Compound & Symmetry & Case & Functional & Result & expt. \\
\hline
iron(II) molybdate (FeMoO4) & P-1 & - & r²SCAN & V/N 13.3 Å³ per atom & - \\
rhombohedral Fe$_3$Sn$_2$ intermetallic & R$\bar{3}$m & - & GGA-PBEsol & G-modulus 65 GPa; Young's modulus of elasticity 164 GPa & - \\
cubic Y$_3$VO$_6$ (yttrium vanadium oxide) & Ia$\bar{3}$ & - & r2SCAN+U & V/N 13.7 Å³ per atom & - \\
NaCl-type lanthanum monosulfide & - & - & r²SCAN & enthalpy of formation -2.44 eV/atom & formation enthalpy = -109 kcal/mol (298 K) \\
Ca4Al2Si2O11 & C2 & - & r²SCAN & net magnetic moment μ 0.00 μB per atom & - \\
MgSnP2 & I-42d & - & r2SCAN+rVV10 & G-modulus 29 GPa; Young's modulus of elasticity 75 GPa & - \\
VFeSb & F-43m & (110) surface & r²SCAN & surface energy per unit area 1.48 J/m² & - \\
OsBr2F2 & Cmmm & - & derived from the RPA on the spins' coupling (on r2SCAN+U's orbitals) & RPA stabilization energy of the lowest antiferro- or ferrimagnetic order over FM 29 meV per magnetic atom & - \\
hexagonal Sr(OH)Cl (strontium hydroxychloride) & P6$_3$mc & (10$\bar{1}$0)-oriented surface & r²SCAN & surface energy per unit area 0.41 J/m² & - \\
TaMoCo6 & P-6m2 & double counting: fixed, kelvin: 600 & r2SCAN+DMFT at 600 K with a fixed double counting, paramagnetic & energy gap from paramagnetic DMFT 0.0 eV; mass renormalisation factor within DMFT 1.49 & - \\
rhombohedral Fe$_2$Co$_2$Al$_7$ intermetallic & R$\bar{3}$m & - & r²SCAN & V/N 14.9 Å³ per atom & - \\
tetragonal ZnGa$_2$SiAs$_4$ & I$\bar{4}$2m & (211)-oriented surface & r²SCAN & surface energy per unit area 0.82 J/m² & - \\
orthorhombic Mn$_5$Co intermetallic & Cmmm & - & r²SCAN & G-modulus 63 GPa; Young's modulus of elasticity 155 GPa & - \\
NaLuTi2O6 & Pmn21 & - & r²SCAN & enthalpy of formation -3.30 eV/atom & - \\
ZnBeTe2 & I-42d & - & r2SCAN+rVV10 & enthalpy of formation -0.49 eV/atom & - \\
tetragonal FeNi$_4$ intermetallic & P4/mmm & - & r²SCAN & maximum atomic magnetic moment μ$_{max}$ 3.19 μB; magnetisation μ$_{0M}$ 1.30 T; absolute spin polarisation at the Fermi level 60 %; lowest energy among non-FM spin configurations, referenced to FM 14 meV per magnetic atom & Ni0.8Fe0.2 (alloy, Fm-3m): saturation magnetisation = 1 T (Brillouin light scattering) \\